Simulation summary

At the optPBE-vdW level, the (010) surface of Rb2ZrCl4Br2 (C2/m) (14.5 Å film) shows an electron affinity (EA) of 3.8 eV.

According to HISS, the (110) surface of α-NaVO3 (C2/c) (13.8 Å film) has an electron affinity (EA) of 3.5 eV.

At the r2SCAN+rVV10 level, the (010) face of Cs2AgCuO4 (Amm2) (13.0 Å thick film) shows an electron affinity (EA) of 2.8 eV.

According to HSE, the (010) face of ordered LiBr0.5I0.5 (Cm) (6.5 Å thick film) has an electron affinity (EA) of 1.7 eV.

At the r²SCAN level, the (11-20) face of FrRuF6 (R-3m) (12.2 Å thick film) shows an electron affinity (EA) of 6.2 eV.

According to r²SCAN, the (100) surface of Ga4AlAs5 (Imm2) (8.1 Å film) has an electron affinity (EA) of 3.9 eV.

At the r²SCAN level, the (110) surface of Pb2SeTe (P2/m) (11.5 Å film) shows an electron affinity (EA) of 4.0 eV.

At the LDA level, the (11-20) face of Y3ScC2Se2 (P3m1) (3.7 Å thick film) shows an electron affinity (EA) of 2.7 eV.

At the HSE level, the (001) face of LaVO4 (lanthanum vanadate) (I41/a) (14.8 Å thick film) shows an electron affinity (EA) of 3.2 eV.

According to GGA-PBEsol, the (010) face of ScNbO4 (scandium niobate) (C2/c) (15.7 Å thick film) (remark: doubtful: the cells may differ in a second way, such as a distortion that only some of them made, so their differences needn't come from the stated change) has an electron affinity (EA) of 3.6 eV.

At the r2SCAN+SOC level, the (010) face of ordered Sc0.5Ga0.25Al0.25N (C2/m) (4.6 Å thick film) shows an electron affinity (EA) of 3.0 eV.

According to HSEsol, a (110) film of Al2Se3 (about 7 Å thick, with Te for the outermost Se) has an electron affinity (EA) of 3.7 eV.